Computed values

| Crystal | Symmetry | Case | Functional | Remark | Result |
|---|---|---|---|---|---|
| trigonal Ba3CoTa2O9 (barium cobalt tantalate) | P-3m1 | W-for-Ta substitution (WTa), 1-in-4 replacement | r²SCAN | - | net spin moment of the cell 5 μB; largest spin moment on one atom 2.440 μB |
| MgAg2InF7 | Imma | Tl substituting for In, 1 in 4 | r²SCANh | - | calculated widest gap near the Fermi level 2.539 eV; calculated gap between filled and empty levels 2.539 eV |
| Ba2Zn2SiSn | P-6m2 | (11-20) surface, 4.5 Å film | HISS | - | electron affinity 2.26 eV |
| trigonal SbSeBr (antimony selenobromide) | P3m1 | - | AFQMC | - | cohesive energy 2.699 eV/atom |
| Ni3InSnSe2 | R-3m | neutral Sn-on-Ni antisite, 28-atom cell, from the pure elements | r²SCAN-L | doubtful: it includes the strain energy of another functional's geometry | defect formation energy 2.62 eV |
| tetragonal Ti4TaN4 | I4/m | neutral Ti vacancy defect (VTi), 36-atom supercell, referenced to the pure elements | HSE06 | doubtful: it includes the strain energy of another functional's geometry | defect formation energy 3.85 eV |
| orthorhombic SrBF5 | Amm2 | - | G0W0+BSE | - | binding energy of the lowest direct exciton 1.711 eV; energy of the lowest bright exciton 9.660 eV; refractive index at 589 nm with excitons 1.417 |
| Zn2TiO4 | P4322 | Se substituting for O (next to 1 Ti and 3 Zn), 1 in 16 | BEEF-vdW | doubtful: it includes the strain energy of another functional's geometry | substitution energy 3.56 eV |
| Sr2Zn2As3 | C2/m | Hg substituting for Zn (site 1 of 2), 1 in 12 | HSEsol+SOC | - | calculated widest gap near the Fermi level 0.606 eV; calculated gap between filled and empty levels 0.606 eV |
| rhombohedral CdCl2 (cadmium chloride) | R-3m | ultrathin sheet, 5-layer-thick film | r²SCAN+D3(BJ) | - | mean distance to the nearest neighbour 2.643 Å; height between the outermost atoms 26.37 Å; mean spacing of the layers 5.869 Å |
| Ga3AlPSb3 | P3m1 | - | SevenNet-l3i5 (machine-learned potential) | - | shear modulus (Hill average) 21.82 GPa; Young's modulus (Hill average) 56.56 GPa; elastic constant C11 76.33 GPa; elastic constant C12 33.20 GPa; elastic constant C13 27.74 GPa; elastic constant C33 86.43 GPa |
| tetragonal Mn2Fe3Pt2Ni3(110) surface | P4mm | 5.5-Å-thick slab | HSEsol | not the ground state; doubtful | density of states within about 0.2 eV of the Fermi level 0.289 states/eV per atom; spin polarisation near the Fermi level -15.84 % |